Relaxed structures from a DFT study of O on Sb's site at the Sb core of the 30° Shockley partial in AlSb (F-43m)

They can include metastable forms and reference structures, such as a clean host or a free molecule. Learned potentials proposed many of the starting structures, and made any amorphous part.

The defect in the dipole's cell (Al288OSb287, charge +1), relaxed in r2SCAN:
576
Lattice="23.3494 -21.4254 1.0394 22.1577 21.4254 -0.9375 0 0 17.4789" pbc="T T T"
Sb 13.615 10.248 -0.372
Al 31.289 11.137 -0.35
Al 28.828 7.551 -0.263
Sb 28.787 10.223 -0.273
Sb 18.731 6.68 -0.21
Sb 26.314 6.663 -0.216
Al 21.257 7.557 -0.211
Al 16.148 11.135 -0.208
Al 23.758 11.126 -0.219
Sb 16.184 13.812 -0.201
Al 26.277 14.69 -0.185
Al 18.799 4.007 -0.143
Sb 21.239 10.23 -0.126
Sb 23.759 13.796 -0.143
Al 18.717 14.7 -0.1
Sb 26.301 17.363 -0.097
Al 16.572 0.455 0.045
Sb 18.796 17.37 -0.033
Al 21.334 18.28 -0.024
Sb 14.118 -0.489 0.134
Al 14.14 -3.171 0.296
Al 29.266 -3.116 0.252
Sb 31.915 -7.56 0.435
Sb 34.469 -3.911 0.43
Al 11.681 -6.87 0.493
Al 34.446 -6.614 0.549
Sb 11.71 -4.24 0.502
Sb 9.131 -7.634 0.633
Al 6.646 -3.149 0.769
Al 37.03 -3.072 0.937
Sb 6.701 -0.457 0.932
Al 4.253 0.487 1.046
Sb 44.905 -0.467 1.171
Al 42.401 0.429 1.258
Sb 4.614 3.143 1.323
Sb 37.204 -0.413 1.382
Al 7.184 4.013 1.399
Sb 7.246 6.694 1.501
Al 37.579 4.075 1.615
Sb 37.617 6.738 1.649
Al 9.799 7.551 1.712
Sb 12.444 3.074 1.827
Sb 35.071 3.255 1.8
Al 32.588 7.619 1.79
Sb 32.548 10.28 1.823
Al 12.385 11.17 1.811
Sb 14.918 6.682 1.874
Sb 30.097 6.678 1.915
Sb 25.034 10.218 1.939
Al 27.543 11.113 1.924
Sb 10.44 -0.67 1.993
Sb 27.654 3.102 2.047
Al 14.97 4.005 1.954
Al 30.159 4.002 1.99
Sb 22.542 6.655 1.96
Al 25.06 7.546 1.968
Al 17.455 7.56 1.968
Sb 17.445 10.236 1.979
Sb 27.522 13.782 1.978
Sb 32.741 -0.451 2.114
Sb 20.076 3.115 2.062
Al 22.602 3.988 2.058
Al 19.964 11.128 2.064
Sb 19.993 13.794 2.076
Al 22.518 14.693 2.06
Sb 22.566 17.367 2.149
Al 25.088 18.281 2.117
Sb 25.293 -0.442 2.217
Al 20.235 0.447 2.24
Al 27.811 0.432 2.17
Sb 17.729 -0.449 2.291
Al 12.823 0.447 2.252
Sb 20.4 -18.312 2.403
Al 22.919 -17.398 2.362
Sb 22.993 -14.72 2.442
Al 22.985 -6.683 2.45
Sb 22.922 -4.008 2.376
Al 17.873 -3.123 2.402
Al 25.443 -3.117 2.381
Al 17.97 -13.808 2.503
Al 25.521 -13.825 2.453
Sb 17.966 -11.135 2.527
Sb 25.547 -11.146 2.484
Al 28.079 -10.257 2.535
Al 20.486 -10.248 2.482
Sb 20.464 -7.573 2.465
Sb 28.067 -7.576 2.503
Al 15.413 -6.708 2.547
Sb 15.372 -4.032 2.497
Sb 30.561 -4.008 2.481
Al 33.087 -3.074 2.538
Al 30.601 -6.685 2.589
Al 10.4 -3.285 2.615
Al 35.057 0.717 2.618
Sb 33.196 -11.177 2.715
Al 12.921 -10.291 2.669
Sb 12.911 -7.628 2.707
Sb 35.729 -7.56 2.768
Al 7.873 -6.757 2.833
Sb 7.886 -4.094 2.901
Al 38.279 -6.713 3.022
Al 8.169 0.459 3.001
Sb 38.335 -4.036 3.1
Al 40.908 -3.196 3.228
Sb 3.086 -0.464 3.239
Al 0.591 0.45 3.309
Sb 41.164 -0.515 3.43
Al 38.668 0.383 3.517
Sb 8.512 3.085 3.568
Sb 38.807 3.089 3.747
Al 11.091 3.917 3.948
Sb 11.091 6.622 3.924
Al 36.366 7.609 3.855
Al 33.869 4.178 3.996
Sb 33.826 6.818 3.984
Al 13.627 7.561 4.039
Sb 13.699 10.253 4.025
Al 31.284 11.136 4.033
Sb 26.342 6.656 4.138
Al 21.282 7.536 4.132
Al 28.846 7.566 4.105
Sb 28.763 10.236 4.123
Al 23.79 11.108 4.121
Sb 16.261 3.118 4.178
Sb 31.426 3.107 4.163
Al 18.794 4.01 4.225
Al 26.394 3.987 4.226
Sb 18.738 6.682 4.163
Sb 21.284 10.2 4.226
Al 16.275 11.125 4.211
Sb 16.203 13.799 4.188
Sb 23.769 13.786 4.226
Al 26.284 14.691 4.178
Al 31.519 0.411 4.323
Sb 23.867 3.144 4.275
Al 18.767 14.577 4.324
Sb 26.344 17.369 4.268
Sb 29.017 -0.458 4.404
Sb 21.533 -0.437 4.418
Al 16.409 0.454 4.443
Al 24.033 0.464 4.397
Sb 18.804 17.284 4.38
Al 21.314 18.259 4.353
Sb 24.167 -18.296 4.542
Al 19.147 -17.404 4.6
Al 26.704 -17.388 4.556
Sb 26.784 -14.711 4.643
Al 21.732 -13.825 4.634
Sb 24.254 -7.577 4.644
Sb 19.147 -4.01 4.586
Sb 26.724 -4.014 4.589
Al 21.657 -3.113 4.553
Al 29.252 -3.12 4.631
Sb 13.88 -0.467 4.561
Sb 19.213 -14.723 4.672
Al 29.324 -13.823 4.714
Sb 21.746 -11.146 4.664
Sb 29.364 -11.139 4.734
Al 16.713 -10.254 4.726
Al 24.272 -10.255 4.664
Sb 16.693 -7.582 4.717
Al 19.205 -6.686 4.653
Al 26.782 -6.69 4.674
Al 14.095 -3.138 4.672
Sb 14.205 -11.16 4.821
Sb 31.917 -7.555 4.798
Sb 34.483 -3.906 4.788
Al 31.906 -10.25 4.859
Al 11.616 -6.698 4.875
Al 34.45 -6.61 4.904
Sb 11.585 -3.999 4.89
Sb 9.115 -7.621 5.01
Al 6.71 -3.159 5.132
Sb 6.98 -0.477 5.239
Al 35.115 0.718 5.233
Al 37.065 -3.1 5.275
Al 4.451 0.448 5.379
Sb 44.826 -0.481 5.569
Sb 37.428 -0.476 5.725
Al 42.332 0.44 5.656
Sb 4.643 3.122 5.682
Al 7.201 3.999 5.749
Sb 7.256 6.684 5.856
Al 37.61 4.075 5.951
Sb 37.629 6.738 6.018
Sb 35.116 3.236 6.126
Al 9.803 7.551 6.068
Al 12.361 11.177 6.142
Sb 12.419 3.06 6.224
Sb 14.922 6.678 6.247
Al 32.58 7.628 6.197
Sb 32.55 10.286 6.206
Al 14.968 3.997 6.337
Al 30.151 4.007 6.329
Sb 22.541 6.736 6.35
Sb 30.088 6.683 6.291
Al 25.081 7.533 6.309
Al 17.458 7.575 6.341
Sb 24.956 10.193 6.331
Al 27.487 11.106 6.328
Sb 20.087 3.147 6.431
Sb 27.646 3.11 6.424
Sb 17.671 10.234 6.424
Sb 27.489 13.767 6.36
Al 22.512 14.679 6.429
Sb 32.958 -0.391 6.468
Al 22.595 4.042 6.458
Sb 20.073 13.585 6.52
Sb 22.575 17.352 6.509
Al 25.095 18.269 6.473
Sb 17.764 -0.436 6.595
Sb 25.265 -0.444 6.609
Al 27.771 0.438 6.576
Al 20.261 0.469 6.579
Al 22.91 -17.394 6.736
Al 20.395 10.833 6.68
Sb 20.387 -18.304 6.773
Sb 22.988 -14.716 6.813
Al 25.515 -13.816 6.826
Sb 20.465 -7.571 6.841
Al 22.985 -6.685 6.823
Sb 15.38 -4.029 6.838
Sb 22.921 -4.009 6.752
Sb 30.587 -3.986 6.846
Al 17.879 -3.113 6.759
Al 25.439 -3.118 6.755
Al 12.674 0.439 6.804
Al 17.979 -13.804 6.871
Sb 17.974 -11.132 6.904
Sb 25.548 -11.137 6.853
Al 20.491 -10.247 6.856
Al 28.082 -10.249 6.906
Sb 28.079 -7.567 6.873
Al 15.422 -6.706 6.903
Al 33.119 -3.039 6.893
Al 12.925 -10.292 7.004
Sb 12.919 -7.629 7
Al 30.615 -6.669 6.954
Sb 33.183 -11.178 7.065
Sb 35.715 -7.553 7.127
Al 7.85 -6.774 7.22
Al 10.369 -3.281 7.194
Sb 7.855 -4.115 7.311
Al 38.258 -6.693 7.379
Sb 38.31 -4.016 7.483
Sb 3.131 -0.47 7.533
Al 40.875 -3.151 7.57
Al 0.634 0.447 7.62
Al 8.002 0.473 7.561
Sb 10.377 -0.662 7.804
Sb 41.063 -0.473 7.832
Al 38.557 0.467 7.97
Sb 8.467 3.105 7.959
O 21.572 10 7.972
Sb 38.789 3.142 8.133
Al 36.364 7.614 8.22
Al 11.061 3.928 8.326
Al 33.869 4.056 8.341
Sb 11.076 6.629 8.293
Sb 33.853 6.728 8.343
Al 21.375 8.115 8.337
Sb 13.645 10.254 8.345
Al 23.281 10.824 8.339
Al 13.616 7.559 8.398
Al 31.274 11.141 8.399
Sb 31.392 3.135 8.523
Sb 16.351 3.204 8.546
Sb 26.301 6.677 8.535
Sb 18.89 6.89 8.507
Al 28.819 7.548 8.482
Sb 28.761 10.221 8.483
Al 16.187 11.149 8.459
Sb 16.181 13.819 8.527
Al 31.607 0.472 8.611
Sb 23.869 3.139 8.637
Al 26.391 4.007 8.602
Al 18.888 4.151 8.594
Sb 23.62 13.574 8.576
Al 26.172 14.569 8.552
Al 18.72 14.671 8.574
Sb 26.251 17.276 8.64
Sb 29.098 -0.449 8.739
Sb 18.803 17.349 8.688
Al 21.336 18.272 8.704
Sb 21.489 -0.438 8.795
Al 16.604 0.521 8.784
Al 23.995 0.457 8.777
Sb 24.179 -18.3 8.899
Al 26.715 -17.392 8.91
Al 21.644 -3.114 8.922
Sb 14.145 -0.447 8.872
Al 19.148 -17.398 8.977
Sb 19.214 -14.718 9.045
Sb 26.789 -14.714 9.002
Al 21.733 -13.822 9.007
Sb 21.753 -11.144 9.036
Al 24.277 -10.251 9.036
Sb 24.263 -7.574 9.013
Al 19.192 -6.683 9.023
Al 26.79 -6.684 9.042
Sb 19.131 -4.005 8.955
Sb 26.737 -4.006 8.955
Al 14.153 -3.141 9.034
Al 29.268 -3.115 8.993
Al 29.331 -13.834 9.074
Sb 29.367 -11.148 9.099
Al 16.702 -10.253 9.097
Sb 16.677 -7.578 9.089
Sb 14.183 -11.139 9.19
Al 31.907 -10.253 9.222
Sb 31.913 -7.558 9.167
Al 11.683 -6.86 9.233
Sb 11.722 -4.227 9.242
Sb 34.465 -3.907 9.161
Al 34.443 -6.608 9.272
Sb 9.129 -7.63 9.374
Al 6.604 -3.198 9.508
Al 37.024 -3.065 9.66
Sb 6.69 -0.492 9.667
Al 4.253 0.48 9.784
Sb 44.903 -0.473 9.909
Al 42.404 0.44 9.979
Sb 37.199 -0.408 10.114
Sb 4.614 3.137 10.061
Al 7.182 4.011 10.136
Sb 7.245 6.692 10.237
Al 37.582 4.075 10.352
Sb 37.621 6.738 10.389
Al 9.797 7.551 10.443
Sb 35.074 3.255 10.542
Al 32.584 7.618 10.53
Al 12.36 11.18 10.504
Sb 12.454 3.082 10.563
Sb 14.936 6.696 10.602
Sb 22.459 6.873 10.591
Sb 24.802 10.221 10.574
Sb 32.55 10.279 10.556
Al 27.391 11.103 10.608
Sb 10.441 -0.669 10.728
Al 14.983 4.017 10.689
Al 30.16 4.002 10.731
Al 22.565 4.134 10.743
Sb 30.09 6.679 10.658
Al 17.485 7.555 10.692
Al 25.029 7.567 10.722
Sb 17.358 10.234 10.711
Sb 27.483 13.766 10.713
Sb 27.652 3.111 10.791
Sb 20.084 3.161 10.796
Sb 19.959 13.891 10.82
Al 22.531 14.666 10.782
Al 25.082 18.264 10.848
Sb 32.743 -0.452 10.856
Al 27.813 0.439 10.911
Sb 22.561 17.346 10.876
Sb 17.739 -0.424 11.026
Sb 25.298 -0.443 10.951
Al 12.826 0.454 10.991
Al 20.245 0.478 10.973
Sb 20.404 -18.304 11.137
Al 22.924 -17.396 11.099
Sb 22.927 -4.007 11.113
Al 17.88 -3.105 11.139
Al 25.447 -3.118 11.119
Sb 22.995 -14.719 11.181
Al 17.974 -13.807 11.243
Al 25.522 -13.824 11.192
Sb 25.549 -11.145 11.223
Al 20.492 -10.247 11.223
Sb 20.468 -7.572 11.204
Sb 28.071 -7.579 11.242
Al 22.988 -6.684 11.189
Sb 15.379 -4.019 11.233
Sb 30.564 -4.009 11.221
Sb 17.974 -11.135 11.269
Al 28.082 -10.258 11.272
Al 15.417 -6.699 11.284
Al 30.604 -6.686 11.326
Al 10.391 -3.286 11.348
Al 33.09 -3.074 11.276
Al 19.661 11.339 11.266
Sb 33.182 -11.177 11.433
Al 12.924 -10.288 11.405
Sb 12.916 -7.623 11.443
Al 35.057 0.718 11.358
Sb 35.716 -7.551 11.493
Al 7.848 -6.769 11.565
Sb 7.874 -4.104 11.637
Al 38.258 -6.692 11.741
Al 8.16 0.446 11.732
Sb 38.324 -4.019 11.824
Al 40.888 -3.155 11.918
Sb 3.084 -0.477 11.972
Al 0.594 0.451 12.041
Sb 41.156 -0.485 12.145
Al 38.658 0.395 12.25
Sb 8.507 3.075 12.301
Sb 38.805 3.097 12.488
Al 36.366 7.609 12.592
Al 11.084 3.911 12.681
Al 33.869 4.178 12.735
Sb 11.086 6.617 12.656
Sb 33.827 6.818 12.721
Sb 13.598 10.249 12.734
Al 31.247 11.133 12.736
Al 13.623 7.552 12.771
Al 28.82 7.571 12.838
Sb 28.707 10.24 12.793
Sb 16.255 3.118 12.918
Sb 31.426 3.106 12.903
Sb 23.844 3.18 12.948
Sb 18.718 6.679 12.907
Sb 26.307 6.676 12.893
Al 21.244 7.547 12.883
Al 23.763 11.139 12.875
Al 16.115 11.159 12.929
Sb 16.155 13.835 12.915
Al 26.286 14.696 12.926
Al 18.789 4.003 12.973
Al 26.376 4.003 12.961
Sb 21.244 10.226 13.023
Sb 23.762 13.804 12.971
Al 18.677 14.736 13.046
Sb 26.339 17.373 13.007
Sb 29.019 -0.46 13.142
Sb 21.534 -0.434 13.146
Al 31.52 0.41 13.064
Al 24.025 0.489 13.104
Sb 18.768 17.399 13.087
Al 21.317 18.269 13.082
Al 16.408 0.453 13.182
Sb 24.169 -18.296 13.279
Al 19.149 -17.404 13.339
Al 26.706 -17.387 13.293
Sb 19.149 -4.009 13.32
Sb 26.728 -4.017 13.326
Al 21.659 -3.111 13.286
Sb 13.879 -0.468 13.299
Sb 19.216 -14.723 13.411
Sb 26.785 -14.71 13.381
Al 21.733 -13.824 13.373
Sb 21.75 -11.145 13.405
Al 24.276 -10.254 13.405
Sb 24.257 -7.577 13.383
Al 19.206 -6.685 13.389
Al 26.786 -6.693 13.413
Al 14.092 -3.14 13.407
Al 29.255 -3.122 13.37
Al 29.325 -13.822 13.451
Sb 29.366 -11.138 13.472
Al 16.714 -10.254 13.464
Sb 16.693 -7.582 13.453
Sb 31.917 -7.556 13.537
Sb 34.485 -3.906 13.528
Sb 14.206 -11.16 13.556
Al 31.909 -10.25 13.594
Al 11.61 -6.7 13.605
Al 34.449 -6.609 13.644
Sb 11.581 -4 13.622
Sb 9.107 -7.625 13.735
Al 6.708 -3.16 13.872
Al 37.064 -3.096 14.015
Sb 6.979 -0.477 13.978
Al 35.116 0.718 13.973
Al 4.449 0.448 14.111
Sb 44.827 -0.473 14.301
Al 42.328 0.44 14.387
Sb 4.643 3.122 14.419
Sb 37.432 -0.472 14.463
Al 7.2 4 14.482
Sb 7.256 6.684 14.593
Al 37.606 4.08 14.692
Sb 37.628 6.742 14.757
Al 9.804 7.548 14.807
Sb 35.115 3.237 14.866
Al 32.573 7.628 14.928
Sb 32.527 10.286 14.916
Al 12.339 11.18 14.901
Sb 12.4 3.048 14.959
Sb 14.897 6.663 14.989
Sb 30.079 6.686 15.017
Al 27.519 11.107 15.034
Al 14.945 3.978 15.073
Al 30.142 4.01 15.061
Sb 22.525 6.679 15.078
Al 17.432 7.554 15.082
Al 25.05 7.552 15.08
Sb 17.416 10.235 15.092
Sb 25 10.224 15.059
Sb 27.511 13.776 15.095
Sb 32.96 -0.392 15.209
Sb 20.081 3.118 15.169
Sb 27.637 3.11 15.152
Al 22.601 4.005 15.163
Al 19.934 11.143 15.203
Sb 19.98 13.812 15.187
Al 22.511 14.703 15.168
Sb 22.571 17.374 15.247
Al 25.096 18.287 15.211
Sb 17.759 -0.454 15.33
Sb 25.258 -0.438 15.322
Al 20.257 0.448 15.311
Al 27.766 0.437 15.308
Sb 20.388 -18.305 15.512
Al 22.911 -17.393 15.473
Sb 22.92 -4.009 15.487
Al 17.874 -3.127 15.494
Al 25.437 -3.114 15.483
Al 12.667 0.428 15.543
Sb 22.99 -14.715 15.552
Al 17.979 -13.805 15.611
Al 25.517 -13.815 15.565
Sb 17.972 -11.133 15.643
Sb 25.553 -11.136 15.594
Al 20.49 -10.247 15.595
Al 28.089 -10.248 15.649
Sb 20.464 -7.572 15.579
Sb 28.082 -7.567 15.614
Al 15.416 -6.714 15.637
Al 22.984 -6.685 15.561
Sb 15.373 -4.039 15.573
Sb 30.591 -3.988 15.587
Al 33.123 -3.041 15.637
Al 12.908 -10.295 15.729
Sb 12.911 -7.633 15.733
Al 30.619 -6.671 15.698
Sb 33.169 -11.181 15.809
Sb 35.706 -7.551 15.874
Al 10.372 -3.281 15.928
Al 7.864 -6.768 15.952
Sb 7.861 -4.109 16.047
Al 38.244 -6.687 16.143
Sb 38.304 -4.011 16.228
Al 40.86 -3.127 16.33
Sb 3.13 -0.455 16.269
Al 8.005 0.486 16.295
Al 0.63 0.454 16.358
Sb 10.371 -0.664 16.546
Sb 41.061 -0.456 16.577
Al 38.552 0.471 16.714
Sb 8.465 3.114 16.695
Sb 38.785 3.146 16.873
Sb 11.069 6.626 17.035
Al 36.359 7.615 16.958
Al 11.058 3.926 17.067
Al 33.864 4.057 17.079
Sb 33.848 6.73 17.077
Al 13.606 7.554 17.149
Al 31.603 0.473 17.349
Sb 16.276 3.113 17.285
Sb 31.385 3.137 17.257
Al 26.385 3.99 17.337
Sb 23.87 3.105 17.36
Sb 21.486 -0.45 17.533
Sb 29.094 -0.45 17.473
Al 23.998 0.434 17.504
Sb 24.178 -18.294 17.64
Al 26.716 -17.39 17.649
Al 19.147 -17.402 17.719
Sb 26.791 -14.712 17.741
Al 21.732 -13.823 17.747
Sb 19.126 -4.014 17.694
Sb 26.732 -4 17.691
Al 21.64 -3.122 17.66
Sb 19.214 -14.721 17.785
Al 29.334 -13.834 17.815
Sb 21.752 -11.144 17.775
Sb 29.371 -11.147 17.845
Al 16.691 -10.257 17.832
Al 24.277 -10.251 17.775
Sb 16.67 -7.583 17.827
Sb 24.261 -7.572 17.752
Al 19.187 -6.689 17.761
Al 26.788 -6.679 17.78
Sb 14.167 -11.139 17.922
Al 31.914 -10.255 17.978
